Calculated properties

a-SiO2 (4.1 OH/nm²), bis(ethylcyclopentadienyl)ruthenium adsorbed on a full inhibitor layer of HCOOH (bound by HCOOH + OH* → CHO2* + H2O; 4.1 per nm²), less one molecule per cell,, 1.45 nm² supercell
functional: rev-vdW-DF2//r2SCAN+rVV10
remark: not checked against measurements; one patch of a glass that a learned potential made; the slab has a lower form
molecular E_ads, negative for exothermic adsorption: -0.75 eV

bare Cu(111), H2 adsorbed on a full inhibitor layer of ethanol (bound by EtOH → C2H5O* + ½ H2; 4.7 per nm²), 1.48 nm² cell
functional: r2SCAN+rVV10
remark: this method missed its lab check on layers' densities and losses
molecular E_ads, negative for exothermic adsorption: -0.02 eV

pristine TiN(100), tricarbonyl(2,3-dimethylbutadiene)ruthenium adsorbed on a full inhibitor layer of butanethiol (bound by BuSH → C4H9S* + ½ H2; 5.6 per nm²), 1.78 nm² supercell
functional: r2SCAN+rVV10
remark: not checked against measurements; its electronic state is in doubt; the reference layer relaxed to a lower form
molecular E_ads, negative for exothermic adsorption: -0.45 eV

bare Ru(0001), tetrakis(dimethylamido)hafnium adsorbed on a full inhibitor layer of butylphosphonic acid (bound by BuPO3H2 → PC4H10O3* + ½ H2; 5.7 per nm²), less one molecule per cell,, 1.57 nm² cell
functional: rev-vdW-DF2//r2SCAN+rVV10
remark: not checked against measurements; the reference layer relaxed to a lower form
molecular E_ads, negative for exothermic adsorption: -0.55 eV

bare Mo(110), triethylaluminium adsorbed on a full inhibitor layer of (dimethylamino)trimethylsilane (bound by SiMe3(NMe2) → SiC5H14N* + ½ H2; 2.0 per nm²), less one molecule per cell,, 1.54 nm² cell
functional: r2SCAN+rVV10
remark: not checked against measurements
molecular E_ads, negative for exothermic adsorption: -2.55 eV

amorphous HfO2 with 6.7 OH per nm², tetrakis(dimethylamido)hafnium adsorbed on a full inhibitor layer of methanethiol (bound by MeSH + OH* → CH3S* + H2O; 3.3 per nm²), less one molecule per cell,, 1.19 nm² cell
functional: HSE06-D3(BJ)//r2SCAN+rVV10
remark: not checked against measurements; one patch of a glass that a learned potential made
molecular E_ads, negative for exothermic adsorption: -1.50 eV

amorphous Si3N4 with 4.3 NH2 and 4.3 NH per nm², WCl5 adsorbed, 1.16 nm² cell
functional: optB88-vdW//r2SCAN+rVV10
remark: not checked against measurements; includes a surface proton's move; one patch of a glass that a learned potential made; the slab has a lower form
molecular E_ads, negative for exothermic adsorption: -2.27 eV

amorphous Al2O3 with no terminating surface groups, HfCl4 adsorbed on a full inhibitor layer of (dimethylamino)trimethylsilane (bound by SiMe3(NMe2) → SiC4H12N* + CH3*; 0.9 per nm²), 1.11 nm² supercell
functional: ωB97M-V//r2SCAN+rVV10
remark: not checked against measurements; includes a rearrangement of the surface; one patch of a glass that a learned potential made
molecular E_ads, negative for exothermic adsorption: -2.76 eV

amorphous WO3 with an OH density of 4.1 nm⁻², as a model of native W oxide, (1,3-cyclohexadiene)(p-cymene)ruthenium adsorbed, 1.46 nm² supercell
functional: HSE06-D3(BJ)//r2SCAN+rVV10
remark: not checked against measurements; an electron probably moves on adsorption; its electronic state is in doubt; one patch of a glass that a learned potential made; the adsorbed molecule is an ion
molecular E_ads, negative for exothermic adsorption: -1.24 eV

a-TiO2 (4.1 OH/nm²), HfCl4 adsorbed, 1.46 nm² supercell
functional: optB88-vdW//r2SCAN+rVV10
remark: not checked against measurements; one patch of a glass that a learned potential made
molecular E_ads, negative for exothermic adsorption: -1.96 eV

hydroxylated monoclinic ZrO2(-111), with 4.5 bridging OH per nm², carrying the product of MoCl5 → MoCl4* + Cl*, H2 adsorbed, 1.33 nm² supercell
functional: HSE06-D3(BJ)//r2SCAN+rVV10
remark: not checked against measurements; the precursor's own reaction is doubtful; the reference surface relaxed to a lower form
molecular E_ads, negative for exothermic adsorption: -0.15 eV

adsorbate-free Si(100) with p(2×2) dimer buckling, SiH4 adsorbed, 1.18 nm² supercell
functional: rev-vdW-DF2//r2SCAN+rVV10
remark: this method missed its lab check on desorption
molecular E_ads, negative for exothermic adsorption: -0.39 eV